{"compound": "hexagonal Zr6CoAl2", "space_group": "P-62m", "method": "DFT-r2SCAN", "current spin polarization P (majority minus minority) [%]": 22, "lowest plasma frequency ωp along any direction [eV]": 2.11, "maximum plasma frequency over all directions [eV]": 5.36, "ρλ [10⁻¹⁶ Ω m²]": 14.0, "product of bulk resistivity and mean free path along the most favourable axis [10⁻¹⁶ Ω m²]": 7.4, "(ρλ)_max (worst axis) [10⁻¹⁶ Ω m²]": 25.7}
{"compound": "hexagonal TiAuAl", "space_group": "P63/mmc", "method": "DFT-r2SCAN", "current spin polarization P (majority minus minority) [%]": 0.0, "lowest plasma frequency ωp along any direction [eV]": 2.21, "maximum plasma frequency over all directions [eV]": 3.76, "ρλ [10⁻¹⁶ Ω m²]": 20.5, "product of bulk resistivity and mean free path along the most favourable axis [10⁻¹⁶ Ω m²]": 12.3, "(ρλ)_max (worst axis) [10⁻¹⁶ Ω m²]": 30.7}
{"compound": "orthorhombic LaMgNiIn3", "space_group": "Cmcm", "method": "DFT-r2SCAN", "current spin polarization P (majority minus minority) [%]": 0.0, "lowest plasma frequency ωp along any direction [eV]": 3.17, "maximum plasma frequency over all directions [eV]": 5.33, "ρλ [10⁻¹⁶ Ω m²]": 20.1, "product of bulk resistivity and mean free path along the most favourable axis [10⁻¹⁶ Ω m²]": 12.4, "(ρλ)_max (worst axis) [10⁻¹⁶ Ω m²]": 34.4}
{"compound": "orthorhombic Ca3P", "space_group": "Pnma", "method": "DFT-r2SCAN", "current spin polarization P (majority minus minority) [%]": 86, "lowest plasma frequency ωp along any direction [eV]": 0.66, "maximum plasma frequency over all directions [eV]": 1.37, "ρλ [10⁻¹⁶ Ω m²]": 108.4, "product of bulk resistivity and mean free path along the most favourable axis [10⁻¹⁶ Ω m²]": 66.4, "(ρλ)_max (worst axis) [10⁻¹⁶ Ω m²]": 238.6}
{"compound": "tetragonal NaCa3Pd4N4", "space_group": "P4/mmm", "method": "r2SCAN+rVV10", "current spin polarization P (majority minus minority) [%]": 0.0, "RMS Fermi velocity vF,rms [10⁵ m/s]": 6.21, "lowest plasma frequency ωp along any direction [eV]": 1.50, "ρλ [10⁻¹⁶ Ω m²]": 11.5, "product of bulk resistivity and mean free path along the most favourable axis [10⁻¹⁶ Ω m²]": 4.1, "(ρλ)_max (worst axis) [10⁻¹⁶ Ω m²]": 126.3}
{"compound": "TaIr", "space_group": "I41/amd", "method": "DFT-r2SCAN", "current spin polarization P (majority minus minority) [%]": 0.0, "lowest plasma frequency ωp along any direction [eV]": 4.89, "maximum plasma frequency over all directions [eV]": 5.26, "ρλ [10⁻¹⁶ Ω m²]": 11.7, "product of bulk resistivity and mean free path along the most favourable axis [10⁻¹⁶ Ω m²]": 11.5, "(ρλ)_max (worst axis) [10⁻¹⁶ Ω m²]": 12.1}
{"compound": "orthorhombic ThPd", "space_group": "Pnma", "method": "DFT-r2SCAN", "current spin polarization P (majority minus minority) [%]": 0.0, "lowest plasma frequency ωp along any direction [eV]": 3.19, "maximum plasma frequency over all directions [eV]": 3.87, "ρλ [10⁻¹⁶ Ω m²]": 16.1, "product of bulk resistivity and mean free path along the most favourable axis [10⁻¹⁶ Ω m²]": 13.6, "(ρλ)_max (worst axis) [10⁻¹⁶ Ω m²]": 18.0}
{"compound": "Cu3Au-type Ni3Sn", "method": "DFT-PBE", "current spin polarization P (majority minus minority) [%]": 0.0}
{"compound": "hexagonal BaTh2Pd3P3", "space_group": "P-6m2", "method": "DFT-r2SCAN", "current spin polarization P (majority minus minority) [%]": 0.0, "lowest plasma frequency ωp along any direction [eV]": 0.90, "maximum plasma frequency over all directions [eV]": 2.34, "ρλ [10⁻¹⁶ Ω m²]": 28.1, "product of bulk resistivity and mean free path along the most favourable axis [10⁻¹⁶ Ω m²]": 20.2, "(ρλ)_max (worst axis) [10⁻¹⁶ Ω m²]": 126.1}
{"compound": "orthorhombic YNiGe3", "space_group": "Cmmm", "method": "DFT-r2SCAN", "current spin polarization P (majority minus minority) [%]": 0.0, "lowest plasma frequency ωp along any direction [eV]": 2.53, "maximum plasma frequency over all directions [eV]": 4.81, "ρλ [10⁻¹⁶ Ω m²]": 21.4, "lowest principal value of the ρλ tensor [10⁻¹⁶ Ω m²]": 15.7, "(ρλ)_max (worst axis) [10⁻¹⁶ Ω m²]": 53.0}
{"compound": "ZrNiSi", "space_group": "Pnma", "method": "DFT-r2SCAN", "current spin polarization P (majority minus minority) [%]": 0.0, "lowest plasma frequency ωp along any direction [eV]": 1.03, "maximum plasma frequency over all directions [eV]": 1.31, "ρλ [10⁻¹⁶ Ω m²]": 93.8, "product of bulk resistivity and mean free path along the most favourable axis [10⁻¹⁶ Ω m²]": 76.3, "(ρλ)_max (worst axis) [10⁻¹⁶ Ω m²]": 126.5}
{"compound": "Ti5CoGa4", "space_group": "P4/mmm", "method": "DFT-r2SCAN", "current spin polarization P (majority minus minority) [%]": 0.0, "lowest plasma frequency ωp along any direction [eV]": 2.24, "maximum plasma frequency over all directions [eV]": 4.02, "ρλ [10⁻¹⁶ Ω m²]": 14.2, "lowest principal value of the ρλ tensor [10⁻¹⁶ Ω m²]": 10.9, "(ρλ)_max (worst axis) [10⁻¹⁶ Ω m²]": 34.9}
{"compound": "tetragonal KAg5Se", "space_group": "P4/nmm", "method": "r2SCAN+rVV10", "current spin polarization P (majority minus minority) [%]": 0.0, "RMS Fermi velocity vF,rms [10⁵ m/s]": 9.29, "lowest plasma frequency ωp along any direction [eV]": 0.71, "ρλ [10⁻¹⁶ Ω m²]": 37.5, "product of bulk resistivity and mean free path along the most favourable axis [10⁻¹⁶ Ω m²]": 25.9, "(ρλ)_max (worst axis) [10⁻¹⁶ Ω m²]": 382.7}
{"compound": "TcAs", "space_group": "Pnma", "method": "DFT-r2SCAN", "current spin polarization P (majority minus minority) [%]": 0.0, "lowest plasma frequency ωp along any direction [eV]": 2.63, "maximum plasma frequency over all directions [eV]": 3.78, "ρλ [10⁻¹⁶ Ω m²]": 13.6, "product of bulk resistivity and mean free path along the most favourable axis [10⁻¹⁶ Ω m²]": 9.5, "(ρλ)_max (worst axis) [10⁻¹⁶ Ω m²]": 20.4}
{"compound": "TiNiSi-type YPdAl", "method": "DFT-r2SCAN", "current spin polarization P (majority minus minority) [%]": 0.0, "lowest plasma frequency ωp along any direction [eV]": 2.76, "maximum plasma frequency over all directions [eV]": 3.93, "ρλ [10⁻¹⁶ Ω m²]": 19.8, "product of bulk resistivity and mean free path along the most favourable axis [10⁻¹⁶ Ω m²]": 16.7, "(ρλ)_max (worst axis) [10⁻¹⁶ Ω m²]": 26.2}
{"compound": "rhombohedral Ni3InPbS2", "space_group": "R-3m", "method": "DFT-r2SCAN", "current spin polarization P (majority minus minority) [%]": 0.0, "lowest plasma frequency ωp along any direction [eV]": 2.26, "maximum plasma frequency over all directions [eV]": 4.00, "ρλ [10⁻¹⁶ Ω m²]": 17.4, "product of bulk resistivity and mean free path along the most favourable axis [10⁻¹⁶ Ω m²]": 13.8, "(ρλ)_max (worst axis) [10⁻¹⁶ Ω m²]": 37.2}
{"compound": "hexagonal LiHg3", "space_group": "P63/mmc", "method": "r2SCAN+rVV10", "current spin polarization P (majority minus minority) [%]": 0.0, "RMS Fermi velocity vF,rms [10⁵ m/s]": 11.75, "lowest plasma frequency ωp along any direction [eV]": 6.27, "ρλ [10⁻¹⁶ Ω m²]": 12.8, "product of bulk resistivity and mean free path along the most favourable axis [10⁻¹⁶ Ω m²]": 10.1, "(ρλ)_max (worst axis) [10⁻¹⁶ Ω m²]": 14.8}
{"compound": "orthorhombic BaGe6", "space_group": "Cmcm", "method": "r2SCAN+rVV10", "current spin polarization P (majority minus minority) [%]": 0.0, "RMS Fermi velocity vF,rms [10⁵ m/s]": 7.22, "lowest plasma frequency ωp along any direction [eV]": 1.66, "ρλ [10⁻¹⁶ Ω m²]": 20.8, "product of bulk resistivity and mean free path along the most favourable axis [10⁻¹⁶ Ω m²]": 8.4, "(ρλ)_max (worst axis) [10⁻¹⁶ Ω m²]": 88.9}
{"compound": "Cs2Cd6As5", "space_group": "Imm2", "method": "DFT-r2SCAN", "current spin polarization P (majority minus minority) [%]": 0.0, "lowest plasma frequency ωp along any direction [eV]": 0.17, "maximum plasma frequency over all directions [eV]": 4.01, "ρλ [10⁻¹⁶ Ω m²]": 56.1, "product of bulk resistivity and mean free path along the most favourable axis [10⁻¹⁶ Ω m²]": 20.9, "RMS Fermi velocity vF,rms [10⁵ m/s]": 5.75}
{"compound": "tetragonal RePt4", "space_group": "I4/m", "method": "DFT-r2SCAN", "current spin polarization P (majority minus minority) [%]": 0.0, "lowest plasma frequency ωp along any direction [eV]": 3.73, "maximum plasma frequency over all directions [eV]": 4.47, "ρλ [10⁻¹⁶ Ω m²]": 13.3, "product of bulk resistivity and mean free path along the most favourable axis [10⁻¹⁶ Ω m²]": 10.7, "(ρλ)_max (worst axis) [10⁻¹⁶ Ω m²]": 15.2}
{"compound": "hexagonal Sc5Al3", "space_group": "P63/mcm", "method": "DFT-r2SCAN", "current spin polarization P (majority minus minority) [%]": 0.0, "lowest plasma frequency ωp along any direction [eV]": 1.82, "maximum plasma frequency over all directions [eV]": 2.25, "ρλ [10⁻¹⁶ Ω m²]": 21.5, "product of bulk resistivity and mean free path along the most favourable axis [10⁻¹⁶ Ω m²]": 16.4, "(ρλ)_max (worst axis) [10⁻¹⁶ Ω m²]": 25.6}
{"compound": "trigonal WMnP2", "space_group": "P-3m1", "method": "DFT-r2SCAN", "current spin polarization P (majority minus minority) [%]": 0.0, "lowest plasma frequency ωp along any direction [eV]": 3.46, "maximum plasma frequency over all directions [eV]": 3.84, "ρλ [10⁻¹⁶ Ω m²]": 17.1, "product of bulk resistivity and mean free path along the most favourable axis [10⁻¹⁶ Ω m²]": 16.9, "(ρλ)_max (worst axis) [10⁻¹⁶ Ω m²]": 17.6}
{"compound": "Ti2NCl2 MXene", "method": "r2SCAN+rVV10", "current spin polarization P (majority minus minority) [%]": 0.0, "RMS Fermi velocity vF,rms [10⁵ m/s]": 5.01, "lowest plasma frequency ωp along any direction [eV]": 0.40, "ρλ [10⁻¹⁶ Ω m²]": 19.5, "product of bulk resistivity and mean free path along the most favourable axis [10⁻¹⁶ Ω m²]": 13.1, "maximum plasma frequency over all directions [eV]": 4.37}
{"compound": "Y3Os2Ge3", "space_group": "Cmcm", "method": "DFT-r2SCAN", "current spin polarization P (majority minus minority) [%]": 0.0, "lowest plasma frequency ωp along any direction [eV]": 1.64, "maximum plasma frequency over all directions [eV]": 2.72, "ρλ [10⁻¹⁶ Ω m²]": 36.2, "product of bulk resistivity and mean free path along the most favourable axis [10⁻¹⁶ Ω m²]": 23.2, "(ρλ)_max (worst axis) [10⁻¹⁶ Ω m²]": 51.6}